Calculated properties

4H-silicon carbide (P6₃mc), interstitial hydrogen atom neighboring a carbon-on-silicon antisite defect, 4H polytype, charge 0, spin 1/2, on the hexagonal site of Si, about Cs symmetry, nucleus: C with 1 H at 1.09 Å and 3 Si at 1.85 Å, 2.74 Å from the atom with the most spin by DFT-HSE06 -> A(¹³C) principal value (smallest in magnitude) 38.9 MHz, intermediate-magnitude principal value of the ¹³C hyperfine tensor 38.9 MHz, A(¹³C) principal value (largest in magnitude) 56.9 MHz, core-polarization contribution to the ¹³C isotropic hyperfine coupling constant -5.66 MHz